First-principles data

According to r²SCAN, Li$_{3}$AgSe$_{2}$ [#72] has a ⟨V$_{Bader}$⟩(Li) of 3.9 Å^3, a ⟨V$_{Bader}$⟩(Ag) of 25.8 Å^3 and a ⟨V$_{Bader}$⟩(Se) of 40.6 Å^3.